Simulation summary

## NbW2MoS8 (Imm2), antimony-on-tungsten substitution, sublattice concentration 1/4
HSE06+D3(BJ) results
density of states N(E) averaged over approximately E_F ± 0.4 eV: 0.262 states/eV per atom

## ordered Ge0.5Sn0.5Se0.125S0.125Te0.75 (I4mm)
PET-OMat-S (machine-learned potential) results
atomic volume: 29 A^3/atom

## LiCrSe2 (P-3m1), (10-10) surface, 9.5 Å film
HISS results
largest atomic spin magnetic moment: 3.197 μ_B

## Sc4Ni2GaGe4 (C2/m), (110) surface plane, film thickness 7.6 Å
SevenNet-0 (machine-learned potential) results
surface energy γ: 1.3 J/m²

## SrPdAuSn2 (P4/nmm), (100) surface plane, film thickness 4.7 Å
r2SCAN+SOC results
computed band gap: 0.0 eV

## In4NP3 (P3m1), (11-20) surface, 6.0 Å film
BEEF-vdW results
remark: doubtful: it includes the strain energy of another functional's geometry
surface energy γ: 0.6 J/m²

## MgAg3Ga3 (R-3), (10-11) surface, 12.2 Å film
hybrid DFT (HSE06) results
computed band gap: 0.0 eV

## Pd3CuIn2 (P4/mmm)
HSE12s results
density of states N(E) averaged over approximately E_F ± 0.2 eV: 0.303 states/eV per atom

## ordered Cs0.5Na0.5PbBr3 (R3), neutral lithium at an interstitial site, 30 atoms/cell
DFT-PBEsol results
total spin moment per cell: 1 μ_B
largest atomic spin magnetic moment: 0.346 μ_B

## Cd6HgTe7 (P1), sulfur-on-tellurium substitution (site 1 of 7), sublattice concentration 1/14
DFT (r2SCAN) results
computed largest spacing between adjacent energy levels near the Fermi level: 0.831 eV
computed highest occupied to lowest unoccupied eigenvalue gap: 0.831 eV

## RbLiPbCl6 (P312), (11-20) surface plane, film thickness 6.6 Å
HSEsol results
electron affinity (EA): 5.5 eV

## TaNbWMo (Cmmm)
TM results
density of states N(E) averaged over approximately E_F ± 0.4 eV: 0.742 states/eV per atom

## Pb5Se4Te (I4/mmm), (110) surface, 12.4 Å film
BEEF-vdW results
electron affinity (EA): 3.6 eV

## Ca2CdO3 (P-3m1), chlorine-on-oxygen substitution (next to 3 Ca and 3 Cd), sublattice concentration 1/12
DFT-PBEsol results
remark: doubtful: the moment doesn't fit the electron count, so bands are partly filled on this k-mesh
total spin moment per cell: 0.550 μ_B
largest atomic spin magnetic moment: 0.061 μ_B

## Nb2GaC (R-3m), indium-on-gallium substitution, sublattice concentration 1/7
DFT (r2SCAN) results
substitutional energy: 0.4 eV

## orthorhombic Mo2C, (110) surface plane, film thickness 7.4 Å
HISS results
workfunction: 3.8 eV
experimental value: Mo2C (phase not stated): work function 4.74 eV